{"formula": "triclinic CaMg₂Al₂Se₆", "sg": "P1, triclinic", "xc": "optB86b-vdW", "remark": "doubtful: it includes the strain energy of another functional's geometry", "energy of mixing ΔE_mix (reference states: Mg₃Al₂Se₆ and Ca₃Al₂Se₆, both in space group R3) [meV atom⁻¹]": 24.12}